With transition-state theory on ωB97M-V//r2SCAN+rVV10, we obtain for the reaction [C4H12NSi]* + Ru(cymene)(chd) → [C4H12NSi]Ru(cymene)* + chd (Ru(cymene)(chd) = (1,3-cyclohexadiene)(p-cymene)ruthenium) at a full inhibitor layer of bis(dimethylamino)dimethylsilane (bound by SiMe2(NMe2)2 + H* → SiC4H12N* + C2H7N; 2.1 per nm²) on non-crystalline SiO2 with 4.1 surface OH groups per square nanometer (at a gas pressure of 10 Pa, in a 1.45 nm² simulation cell) (remark: not checked against measurements; a spectator ligand has slipped on or left its metal; no saddle was found; one patch of a glass that a learned potential made; the products lie above the transition state; the slab has a lower form; with estimated vibrations) a log10 of the site-normalized net reaction rate in s⁻¹ at 150 °C, with competing channels neglected of -28.7, a log10 of the site-normalized net reaction rate in s⁻¹ at 250 °C, with competing channels neglected of -22.9 and a log10 of the site-normalized net reaction rate in s⁻¹ at 350 °C, with competing channels neglected of -19.0.
Calculations on the reaction [C4H9S]* + AlH3(NMe3) → H* + [C4H9S]AlH2(NMe3) (AlH3(NMe3) = trihydrido(trimethylamine)aluminium) at a full inhibitor layer of butanethiol (bound by BuSH → C4H9S* + ½ H2; 5.6 per nm²) on clean TiN(100) (at a gas pressure of 10 Pa, in a 1.78 nm² simulation cell) with transition-state theory on optB88-vdW//r2SCAN+rVV10 (remark: not checked against measurements; a higher saddle may lie on the way; from a constrained structure, not a true saddle; other bonds change too; the reference layer relaxed to a lower form; the top is only an upper limit; the top may be a constrained point on the way into the layer; with estimated vibrations) yield a log10 of the site-normalized net reaction rate in s⁻¹ at 150 °C, with competing channels neglected of -20.4, a log10 of the site-normalized net reaction rate in s⁻¹ at 250 °C, with competing channels neglected of -16.5 and a log10 of the site-normalized net reaction rate in s⁻¹ at 350 °C, with competing channels neglected of -13.8.
Calculations on the reaction [C8H17S]* + HfCp(NMe2)3 → NMe2* + [C8H17S]Hf(C5H5)(NMe2)2 (HfCp(NMe2)3 = (cyclopentadienyl)tris(dimethylamido)hafnium) at a full inhibitor layer of 1-octanethiol (bound by OctSH → C8H17S* + ½ H2; 6.1 per nm²), less one molecule per cell, on clean W(110) (at a gas pressure of 10 Pa, in a 1.48 nm² simulation cell) with transition-state theory on optB88-vdW//r2SCAN+rVV10 (remark: not checked against measurements; an inhibitor lifts off the surface, over an unknown barrier; from a constrained structure, not a true saddle; the final products' energy is unknown; with estimated vibrations) yield a log10 of the site-normalized net reaction rate in s⁻¹ at 150 °C, with competing channels neglected of -76.5, a log10 of the site-normalized net reaction rate in s⁻¹ at 250 °C, with competing channels neglected of -63.3 and a log10 of the site-normalized net reaction rate in s⁻¹ at 350 °C, with competing channels neglected of -54.2.
Calculations on the reaction Ru(dmbd)(CO)3 → Ru(dmbd)(CO)2* + CO (Ru(dmbd)(CO)3 = tricarbonyl(2,3-dimethylbutadiene)ruthenium) on hydroxylated rutile SnO2(110) (4.7 terminal and 4.7 bridging OH per nm²) (at a gas pressure of 10 Pa, in a 1.29 nm² simulation cell) with transition-state theory on r2SCAN+rVV10 (remark: this method missed its lab check on sticking probabilities; sensitive to the slab's thickness) yield a log10 of the site-normalized net reaction rate in s⁻¹ at 150 °C, with competing channels neglected of -10.6, a log10 of the site-normalized net reaction rate in s⁻¹ at 250 °C, with competing channels neglected of -8.7, a log10 of the site-normalized net reaction rate in s⁻¹ at 350 °C, with competing channels neglected of -7.4 and a log10 of the site-normalized net reaction rate in s⁻¹ at 450 °C, with competing channels neglected of -6.4.
Calculations on the reaction MoF6 → MoF5(Cl)* + F* (in which the surface's Si-Cl bond parts, with what it took from the surface in brackets) on Cl- and NH-capped β-Si3N4(0001) (6.0 and 6.0 sites/nm², respectively) (at a gas pressure of 10 Pa, in a 1.50 nm² simulation cell) with transition-state theory on optB88-vdW//r2SCAN+rVV10 (remark: r2SCAN+rVV10 missed its lab check on sticking probabilities; a product has no bond to the surface, and might desorb) yield a log10 of the site-normalized net reaction rate in s⁻¹ at 150 °C, with competing channels neglected of -18.2, a log10 of the site-normalized net reaction rate in s⁻¹ at 250 °C, with competing channels neglected of -14.8, a log10 of the site-normalized net reaction rate in s⁻¹ at 350 °C, with competing channels neglected of -12.5 and a log10 of the site-normalized net reaction rate in s⁻¹ at 450 °C, with competing channels neglected of -10.8.
Calculations on the reaction [CH2O3S]H* + RuO4 → [CH2O3S]ORuO2(OH)* at a full inhibitor layer of methanesulfonic acid (bound by MeSO3H → CH3SO3* + ½ H2; 5.7 per nm²) on bare Ru(0001) (1.57 nm² cell, gas at 10 Pa) with transition-state theory on optB88-vdW//r2SCAN+rVV10 (remark: not checked against measurements; each molecule is taken to wait as the bound ion; the adsorbed precursor is ionized, so this holds only at about one per cell; with estimated vibrations) yield a log10 of the site-normalized net reaction rate in s⁻¹ at 350 °C, with competing channels neglected of -0.9.
With transition-state theory on HSE06-D3(BJ)//r2SCAN+rVV10, we obtain for the reaction O-H* + SiCl4 → O-SiCl3* + HCl on non-crystalline HfO2 with 6.7 surface OH groups per square nanometer (at a gas pressure of 10 Pa, in a 1.19 nm² simulation cell) (remark: r2SCAN+rVV10 missed its lab check on sticking probabilities; a lower path may exist; an adduct forms first, over the path's highest saddle; one patch of a glass that a learned potential made; the saddle may be that of another motion) a log10 of the site-normalized net reaction rate in s⁻¹ at 150 °C, with competing channels neglected of 2.8, a log10 of the site-normalized net reaction rate in s⁻¹ at 250 °C, with competing channels neglected of 2.4, a log10 of the site-normalized net reaction rate in s⁻¹ at 350 °C, with competing channels neglected of 2.1 and a log10 of the site-normalized net reaction rate in s⁻¹ at 450 °C, with competing channels neglected of 2.0.
Calculations on the reaction Ru(EtCp)2 → C14H17Ru* + H* (by C-H scission; Ru(EtCp)2 = bis(ethylcyclopentadienyl)ruthenium) at a full inhibitor layer of ethanol (bound by EtOH + OH* → C2H5O* + H2O; 3.4 per nm²), less one molecule per cell, on OH-terminated a-MoO3 (4.1 OH/nm²) as a model for molybdenum native oxide (at a gas pressure of 10 Pa, in a 1.46 nm² simulation cell) with transition-state theory on optB88-vdW//r2SCAN+rVV10 (remark: not checked against measurements; from a constrained structure, not a true saddle; its electronic state is in doubt; one patch of a glass that a learned potential made; the adsorbed precursor is ionized, so this holds only at about one per cell; the product can fall back, so it assumes a further step that takes 1 s; with estimated vibrations) yield a log10 of the site-normalized net reaction rate in s⁻¹ at 150 °C, with competing channels neglected of -3.2, a log10 of the site-normalized net reaction rate in s⁻¹ at 250 °C, with competing channels neglected of -2.8 and a log10 of the site-normalized net reaction rate in s⁻¹ at 350 °C, with competing channels neglected of -4.5.
With transition-state theory on r2SCAN+rVV10, we obtain for the reaction C6H11* + H2 → C6H12 + H* at a full inhibitor layer of 3-hexyne (bound by hexyne + H* → C6H11*; 2.7 per nm²) on OH-terminated a-WO3 (4.1 OH/nm²) as a model for tungsten native oxide (at a gas pressure of 10 Pa, in a 1.46 nm² simulation cell) (remark: this method missed its lab check on layers' densities and losses; an approximate top, which may be no true saddle; one patch of a glass that a learned potential made; the loss may only thin the layer; with estimated vibrations) a log10 of the site-normalized net reaction rate in s⁻¹ at 150 °C, with competing channels neglected of -28.4, a log10 of the site-normalized net reaction rate in s⁻¹ at 250 °C, with competing channels neglected of -22.3, a log10 of the site-normalized net reaction rate in s⁻¹ at 350 °C, with competing channels neglected of -18.1 and a log10 of the site-normalized net reaction rate in s⁻¹ at 450 °C, with competing channels neglected of -15.1.
With transition-state theory on HSE06-D3(BJ)//r2SCAN+rVV10, we obtain for the reaction O-H* + Hf(MeCp)2Me(OMe) → O-Hf(MeCp)2Me* + MeOH (Hf(MeCp)2Me(OMe) = methoxo(methyl)bis(methylcyclopentadienyl)hafnium) on dimerized Si(100)-(2×1) slab bearing one OH per dimer along one side of the row and one H per dimer along the other (at a gas pressure of 10 Pa, in a 1.18 nm² simulation cell) (remark: r2SCAN+rVV10 missed its lab check on sticking probabilities) a log10 of the site-normalized net reaction rate in s⁻¹ at 150 °C, with competing channels neglected of 2.9, a log10 of the site-normalized net reaction rate in s⁻¹ at 250 °C, with competing channels neglected of 1.5, a log10 of the site-normalized net reaction rate in s⁻¹ at 350 °C, with competing channels neglected of 0.5 and a log10 of the site-normalized net reaction rate in s⁻¹ at 450 °C, with competing channels neglected of -0.2.
Calculations on the reaction Ru(cymene)(chd) → Ru(cymene)* + chd (Ru(cymene)(chd) = (1,3-cyclohexadiene)(p-cymene)ruthenium) on non-crystalline Al2O3 with 7.2 surface OH groups per square nanometer (at a gas pressure of 10 Pa, in a 1.11 nm² simulation cell) with transition-state theory on ωB97M-V//r2SCAN+rVV10 (remark: r2SCAN+rVV10 missed its lab check on sticking probabilities; a lower path may exist; crowded by its periodic images; includes a surface proton's move; one patch of a glass that a learned potential made; other bonds change too; the adsorbed product is no minimum; the products lie above the transition state; the saddle may be that of another motion; the slab has a lower form) yield a log10 of the site-normalized net reaction rate in s⁻¹ at 150 °C, with competing channels neglected of -26.7, a log10 of the site-normalized net reaction rate in s⁻¹ at 250 °C, with competing channels neglected of -20.2, a log10 of the site-normalized net reaction rate in s⁻¹ at 350 °C, with competing channels neglected of -16.4 and a log10 of the site-normalized net reaction rate in s⁻¹ at 450 °C, with competing channels neglected of -13.7.
With transition-state theory on optB88-vdW//r2SCAN+rVV10, we obtain for the reaction C3H9Si* + H2O → C3H10OSi + H* at a full inhibitor layer of (dimethylamino)trimethylsilane (bound by SiMe3(NMe2) + H* → SiC3H9* + C2H7N; 2.5 per nm²) on disordered RuO2 layer on Ru(0001), with 3.8 OH per nm² (a model of ruthenium's native oxide) (at a gas pressure of 10 Pa, in a 1.57 nm² simulation cell) (remark: r2SCAN+rVV10 missed its lab check on layers' densities and losses; a higher saddle may lie on the way; a lower path may exist; its electronic state is in doubt; one patch of a glass that a learned potential made; the loss may only thin the layer; with estimated vibrations) a log10 of the site-normalized net reaction rate in s⁻¹ at 150 °C, with competing channels neglected of -13.5, a log10 of the site-normalized net reaction rate in s⁻¹ at 250 °C, with competing channels neglected of -10.9, a log10 of the site-normalized net reaction rate in s⁻¹ at 350 °C, with competing channels neglected of -9.1 and a log10 of the site-normalized net reaction rate in s⁻¹ at 450 °C, with competing channels neglected of -7.8.
Calculations on the reaction [C4H9S]* + MoO2Cl2 → Cl* + [C4H9S]MoO2Cl at a full inhibitor layer of butanethiol (bound by BuSH + OH* → C4H9S* + H2O; 5.5 per nm²), less one molecule per cell, on hydroxylated (0001) surface of wurtzite ZnO with 5.6 bridging OH groups per nm² (at a gas pressure of 10 Pa, in a 1.44 nm² simulation cell) with transition-state theory on optB88-vdW//r2SCAN+rVV10 (remark: not checked against measurements; from a constrained structure, not a true saddle; in the adsorbed product the ligand only bridges to the surface; other bonds change too; the polar slab has an unscreened field; the separated products may be too high; the top may be a constrained point on the way into the layer; with estimated vibrations) yield a log10 of the site-normalized net reaction rate in s⁻¹ at 250 °C, with competing channels neglected of -5.1, a log10 of the site-normalized net reaction rate in s⁻¹ at 400 °C, with competing channels neglected of -4.3 and a log10 of the site-normalized net reaction rate in s⁻¹ at 550 °C, with competing channels neglected of -3.7.
With transition-state theory on optB88-vdW//r2SCAN+rVV10, we obtain for the reaction MoCl5 → MoCl4* + Cl* at a full inhibitor layer of acetylacetone (enol) (bound by Hacac + OH* → C5H7O2* + H2O; 3.1 per nm²), less one molecule per cell, on amorphous Ta2O5 with 4.7 OH per nm² (1.27 nm² cell, gas at 10 Pa) (remark: not checked against measurements; a product has no bond to the surface, and might desorb; from a constrained structure, not a true saddle; one patch of a glass that a learned potential made; other bonds change too; the product can fall back, so it assumes a further step that takes 1 s; the reference layer relaxed to a lower form; the slab has a lower form; with estimated vibrations) a log10 of the site-normalized net reaction rate in s⁻¹ at 400 °C, with competing channels neglected of 1.2 and a log10 of the site-normalized net reaction rate in s⁻¹ at 550 °C, with competing channels neglected of -1.5.
With transition-state theory on optB88-vdW//r2SCAN+rVV10, we obtain for the reaction C4H9S* + H2 → BuSH + H* at a full inhibitor layer of butanethiol (bound by BuSH → C4H9S* + H*; 5.1 per nm²) on clean C54-TiSi2(001) (at a gas pressure of 10 Pa, in a 1.57 nm² simulation cell) (remark: r2SCAN+rVV10 missed its lab check on layers' densities and losses; a higher saddle may lie on the way; the loss may only thin the layer; the slab has a lower form) a log10 of the site-normalized net reaction rate in s⁻¹ at 150 °C, with competing channels neglected of -15.8, a log10 of the site-normalized net reaction rate in s⁻¹ at 250 °C, with competing channels neglected of -11.2, a log10 of the site-normalized net reaction rate in s⁻¹ at 350 °C, with competing channels neglected of -8.1 and a log10 of the site-normalized net reaction rate in s⁻¹ at 450 °C, with competing channels neglected of -5.9.
Calculations on the reaction Ru(EtCp)(dmpd) → C14H19Ru* + H* (by C-H scission; Ru(EtCp)(dmpd) = (2,4-dimethylpentadienyl)(ethylcyclopentadienyl)ruthenium) on bare Co(0001) (0.84 nm² cell, gas at 10 Pa) with transition-state theory on r2SCAN+rVV10 (remark: this method missed its lab check on sticking probabilities; a lower, reacted state exists; assumes that the H is carried off; crowded by its periodic images; the saddle may be that of another motion) yield a log10 of the site-normalized net reaction rate in s⁻¹ at 150 °C, with competing channels neglected of 4.2, a log10 of the site-normalized net reaction rate in s⁻¹ at 250 °C, with competing channels neglected of 4.1, a log10 of the site-normalized net reaction rate in s⁻¹ at 350 °C, with competing channels neglected of 4.0 and a log10 of the site-normalized net reaction rate in s⁻¹ at 450 °C, with competing channels neglected of 3.8.
With transition-state theory on r2SCAN+rVV10, we obtain for the reaction HfCp2Me2 → HfC11H13* + CH3* (HfCp2Me2 = bis(cyclopentadienyl)dimethylhafnium) at a full inhibitor layer of aniline (bound by aniline → C6H6N* + ½ H2; 5.4 per nm²), less one molecule per cell, on clean Cu(111) (at a gas pressure of 10 Pa, in a 1.48 nm² simulation cell) (remark: not checked against measurements; a surface atom is drawn up, over an unknown barrier; from a constrained structure, not a true saddle; the final products' energy is unknown; with estimated vibrations) a log10 of the site-normalized net reaction rate in s⁻¹ at 150 °C, with competing channels neglected of -52.7, a log10 of the site-normalized net reaction rate in s⁻¹ at 250 °C, with competing channels neglected of -43.0 and a log10 of the site-normalized net reaction rate in s⁻¹ at 350 °C, with competing channels neglected of -36.4.
With transition-state theory on rev-vdW-DF2//r2SCAN+rVV10, we obtain for the reaction Ge-H* + MoCl5 → Ge-MoCl4* + HCl on H-terminated Ge(100)-(2×1), one H per surface dimer atom (at a gas pressure of 10 Pa, in a 1.28 nm² simulation cell) (remark: this method missed its lab check on sticking probabilities; an electron probably moves on adsorption) a log10 of the site-normalized net reaction rate in s⁻¹ at 150 °C, with competing channels neglected of 3.7, a log10 of the site-normalized net reaction rate in s⁻¹ at 250 °C, with competing channels neglected of 3.1, a log10 of the site-normalized net reaction rate in s⁻¹ at 350 °C, with competing channels neglected of 2.7 and a log10 of the site-normalized net reaction rate in s⁻¹ at 450 °C, with competing channels neglected of 2.4.
With transition-state theory on optB88-vdW//r2SCAN+rVV10, we obtain for the reaction Si-H* + MoCl5 → Si-Cl* + MoHCl4 on Si0.5Ge0.5(100)-(2×1), with one H on each dimer atom (1.22 nm² cell, gas at 10 Pa) (remark: r2SCAN+rVV10 missed its lab check on sticking probabilities; one random arrangement of the alloy; the saddle may be that of another motion; with estimated vibrations) a log10 of the site-normalized net reaction rate in s⁻¹ at 150 °C, with competing channels neglected of 2.8, a log10 of the site-normalized net reaction rate in s⁻¹ at 250 °C, with competing channels neglected of 2.2, a log10 of the site-normalized net reaction rate in s⁻¹ at 350 °C, with competing channels neglected of 1.8 and a log10 of the site-normalized net reaction rate in s⁻¹ at 450 °C, with competing channels neglected of 1.5.
Calculations on the reaction [C4H9S]* + Ru(EtCp)2 → EtCp* + [C4H9S]Ru(EtCp) (Ru(EtCp)2 = bis(ethylcyclopentadienyl)ruthenium) at a full inhibitor layer of butanethiol (bound by BuSH → C4H9S* + ½ H2; 7.0 per nm²), less one molecule per cell, on clean Rh(111) (at a gas pressure of 10 Pa, in a 0.99 nm² simulation cell) with transition-state theory on rev-vdW-DF2//r2SCAN+rVV10 (remark: not checked against measurements; an inhibitor lifts off the surface, over an unknown barrier; from a constrained structure, not a true saddle; its electronic state is in doubt; r2SCAN+rVV10's magnetism here may be an artefact; the final products' energy is unknown; the reference layer relaxed to a lower form; with estimated vibrations) yield a log10 of the site-normalized net reaction rate in s⁻¹ at 150 °C, with competing channels neglected of -79.7, a log10 of the site-normalized net reaction rate in s⁻¹ at 250 °C, with competing channels neglected of -64.7 and a log10 of the site-normalized net reaction rate in s⁻¹ at 350 °C, with competing channels neglected of -54.5.